Simulation summary

HSE06 ΔSCF on r2SCAN+rVV10 geometries gives a surface Si atom (bonded to 2 O and C, and to F of the adsorbate; 1.9 Å below the adsorbate-free surface's top heavy atom) beside reacted BF3 (split into CH3BF2 (with CH3 from the slab, with no bond to the surface) and F (on Si)) on a-SiO$_2$ (4.1 Si-CH$_3$/nm²) (adsorbate coverage of 0.69 per nm²) (remark: its lab check passed, but had no case like this; one small patch, and a learned potential made the glass; other products may be lower) a Si 2p3/2 core-level binding energy (CLBE, from the surface's pre-adsorption vacuum level, aligned to one measured peak) of 107.77 eV and a XPS chemical shift of Si 2p3/2 from the substrate component of -0.33 eV.
HSE06 ΔSCF on r2SCAN+rVV10 geometries predicts that a clean β-Si$_3$N$_4$(0001) slab (remark: its lab check passed, but had no case like this; the surface is metastable, as it has a lower form) has a bulk-like Si 2p3/2 binding energy at about 3 Å depth (vacuum-level reference, calibrated using one measured line) of 106.81 eV and a bulk-like N 1s binding energy at about 3 Å depth (vacuum-level reference, calibrated using one measured line) of 402.66 eV.
PBEsol ΔSCF on r2SCAN+rVV10 geometries predicts that a surface Si atom (bonded to 3 Si, and to Si of the adsorbate; 0.4 Å below the adsorbate-free surface's top heavy atom; one of 2 alike) beside reacted SiCl2 (split into ClSi (on Si) and Cl (on Si)) on clean Si(100)-p(2×2) with buckled dimers (adsorbate coverage of 0.85 per nm²) (remark: its lab check passed, but had no case like this; other products may be lower) has a Si 2p3/2 core-level binding energy (CLBE, from the surface's pre-adsorption vacuum level, aligned to one measured peak) of 104.59 eV and a XPS chemical shift of Si 2p3/2 from the substrate component of 0.25 eV.
RPBE ΔSCF on r2SCAN+rVV10 geometries predicts that a surface Si atom (bonded to 4 Co and 2 Si, and to Ta of the adsorbate; 1.5 Å below the adsorbate-free surface's top heavy atom) beside reacted TaCl5 (split into Cl3Ta (on Co and Si), Cl (on Si) and Cl (on Co and Si)) on bare CoSi2(111), ending in a Si-Co-Si trilayer (coverage 0.91 per nm²) (remark: its lab check passed, but had no case like this; other products may be lower) has a Si 2p3/2 BE (vs. E$_F$, one-point calibration to experiment) of 99.39 eV and a XPS chemical shift of Si 2p3/2 from the substrate component of -0.11 eV.
PBEsol ΔSCF on r2SCAN+rVV10 geometries gives a surface Si atom (bonded to 4 Ni and Si, and to Cl of the adsorbate; level with the adsorbate-free surface's top heavy atom; one of 2 alike) beside intact adsorbed TiCl4 on bare NiSi(010), in the setting Pnma, whose b is the shortest axis (coverage 0.89 per nm²) (remark: its lab check passed, but had no case like this; the thin slab distorts; the surface is metastable, as it has a lower form; may be in another magnetic state; at best metastable, as a reacted form is lower) a Si 2p3/2 BE (vs. E$_F$, one-point calibration to experiment) of 100.04 eV and a XPS chemical shift of Si 2p3/2 from the substrate component of 0.28 eV.
PBEsol ΔSCF on r2SCAN+rVV10 geometries gives a surface Si atom (bonded to H, Si and Ge, and to C of the adsorbate; 0.1 Å below the adsorbate-free surface's top heavy atom) beside intact adsorbed 1,3-dimethylimidazol-2-ylidene on Si$_{0.5}$Ge$_{0.5}$(100)-(2×1):H with one H per dimer atom (adsorbate coverage of 0.82 per nm²) (remark: one random arrangement of the alloy; at best metastable, as a reacted form is lower; a bond of the surface opens) a Si 2p3/2 core-level binding energy (CLBE, from the surface's pre-adsorption vacuum level, aligned to one measured peak) of 104.92 eV and a XPS chemical shift of Si 2p3/2 from the substrate component of 0.84 eV.
PBEsol ΔSCF on r2SCAN+rVV10 geometries gives a Si atom (in ClHSi; bonded to H and Cl, and to 2 O of the surface) of the adsorbed product of the step O-H* + O-SiHCl2* → (O)2SiHCl* + HCl (earlier: SiHCl3 binds at O-H and loses Cl as HCl) on amorphous InGaZnO$_4$ surface with OH at an areal density of 6.9 nm⁻² (adsorbate coverage of 0.86 per nm²) (remark: its lab check passed, but had no case like this; one small patch, and a learned potential made the glass; the surface is metastable, as it has a lower form; the product may have lower forms) a Si 2p3/2 core-level binding energy (CLBE, from the surface's pre-adsorption vacuum level, aligned to one measured peak) of 106.66 eV.